Simulation summary

According to r²SCAN on r²SCAN+rVV10 geometries, a surface O atom (bonded to 2 Hf, and to Mo of the adsorbate; 0.5 Å above the adsorbate-free surface's top heavy atom) beside reacted MoF6 (split into F4Mo (on Hf and O) and 2 × F (on Hf)) on clean m-HfO$_2$(001) (coverage 0.95 per nm²) (remark: the surface is metastable, as it has a lower form; other products may be lower) has a Bader atomic charge q(O) in the electronic ground state of -1.00 e. According to r²SCAN on r²SCAN+rVV10 geometries, an O atom (in C4H10AlO3; bonded to O and C; accepting an H bond from O) of the adsorbed product of the step O-AlEt2* + O3 → O-AlEt(CH2CH2-OOOH)* (earlier: AlEt3 monomer binds at O-H and loses Et as C2H6) on α-cristobalite SiO2(101) with 4.9 single silanols per nm² (coverage 0.61 per nm²) (remark: the product may have lower forms; less sure, as electrons probably drifted into a level that the hole pulls down) has an O Bader charge (core-hole state, incl. hole charge) of -0.33 e and a number of electrons gained by the adsorbate on core-hole formation from Bader analysis, which overestimates the charge transfer of 0.10.